{"formula": "NiGaCrO4", "sg": "P4122", "xc": "r2SCAN+U", "formation enthalpy [eV atom⁻¹]": -2.0}
{"formula": "Mn₆AlGe", "sg": "P4/mmm, tetragonal", "xc": "r2SCAN+rVV10", "formation enthalpy [eV atom⁻¹]": -0.2}
{"formula": "MgCuZn", "sg": "Imma, orthorhombic", "xc": "DFT (r2SCAN)", "formation enthalpy [eV atom⁻¹]": -0.2}
{"formula": "Y₃Sn₅", "sg": "Fdd2, orthorhombic", "xc": "DFT (r2SCAN)", "formation enthalpy [eV atom⁻¹]": -0.6}
{"formula": "PbIn₂O₅", "sg": "Cmcm, orthorhombic", "xc": "DFT (r2SCAN)", "formation enthalpy [eV atom⁻¹]": -1.5}
{"formula": "LiCuZrTe₃", "sg": "C2/m, monoclinic", "xc": "DFT (r2SCAN)", "formation enthalpy [eV atom⁻¹]": -0.8}
{"formula": "Ag₈Hg₄Ge₃TaTe₈S₈", "sg": "C2, monoclinic", "xc": "r2SCAN+rVV10", "formation enthalpy [eV atom⁻¹]": -0.2}
{"formula": "CuPt-ordered GaAs₀.₅P₀.₅", "xc": "r2SCAN+rVV10", "formation enthalpy [eV atom⁻¹]": -0.5}